First-principles data

Q: What does DFT-r2SCAN give for AgBGeO₄ in I4̄, #82?
A: The threshold energy for strong absorption (10 per micrometer) is 4.931 eV, the 589 nm reflectivity is 8.921 %, the real refractive index (589 nm) is 1.852, the optical extinction coefficient at a wavelength of 589 nm is 0.000, the real refractive index (193 nm) is 1.950 and the optical extinction coefficient at a wavelength of 193 nm is 0.343.

Q: What does DFT-PBEsol give for delafossite CuAlO2 in R-3m (+2% uniaxial strain along [0001], other dimensions held)?
A: The calculated bandgap is 1.7 eV.

Q: What does DFT-PBEsol give for Br₃HgRb in Pm3̄m, #221 (on the lattice of CsHgBr3)?
A: The average DOS within approximately ±0.2 eV of the Fermi level is 0.178 states/eV per atom.

Q: What does SG4 give for CdCs₂Pb in Cmcm, #63?
A: The volume per atom is 46 A^3/atom.

Task: estimate the MS1 result for chromium arsenide in I4₁md, #109.
Answer: total magnetic moment per atom 1.5 μ_B/atom
In experiments on CrAs (zincblende, F-43m), the saturation moment per atom is 1.5 μB (film, 300 K, epitaxial on GaAs(001), field in plane, SQUID magnetometry).

Q: What does DFT-HSE06 give for B₂PbSnTi₄ in P2/m, #10 (remark: without LO-TO splitting)?
A: The maximum zone-center phonon frequency (no LO-TO splitting) is 666 cm-1.

Q: What does DFT-HSE06 give for BiCs₆SbSe₆ in R3m, #160?
A: The calculated min. direct gap is 2.528 eV, the direction-averaged hole mass mh (harmonic mean) is 2.253 m_e and the median optical excitation energy is 6.166 eV.

Q: What does DFT-r2SCAN give for Au6Al in R-3 (at 20 GPa)?
A: The calculated bandgap is 0.0 eV.

Task: estimate the r2SCAN+rVV10 result for S₄SnW in R3m, #160.
Answer: formation energy -0.6 eV atom⁻¹

Q: What does GLLB-SC give for 2H-aluminum phosphide (-1.5% biaxial strain in the (0001) plane)?
A: The direction-averaged hole mass mh (harmonic mean) is 0.491 m_e.

Q: What does WC give for AlCsTe₂ in Immm, #71?
A: The calculated bandgap is 1.7 eV.

Task: estimate the DFT-PBEsol result for Ag₇Cd in Fm3̄m, #225.
Answer: average DOS within approximately ±0.2 eV of the Fermi level 0.280 states/eV per atom

Q: What does DFT-r2SCAN give for MgTe₇Zn₆ in R3m, #160 (+2.25% biaxial strain in the (11-20) plane, other dimensions held)?
A: The direction-averaged hole mass mh (harmonic mean) is 0.263 m_e, the strain energy per atom is 9.659 meV/atom and the average in-plane stress (σxx + σyy)/2 (tensile > 0) is 2.409 GPa.

Q: What does DFT-HSE06 give for Mo₃Ta₂ in I4/mmm, #139?
A: The bulk modulus is 254 GPa.

Task: estimate the DFT-r2SCAN result for Fe2Rh5Pt in I4/mmm (+3% biaxial strain in the (001) plane).
Answer: volume per atom 14 A^3/atom

Q: What does SCAN give for AsLiSSe in Cm, #8 (-0.5% biaxial strain in the (100) plane)?
A: The volume per atom is 20 A^3/atom.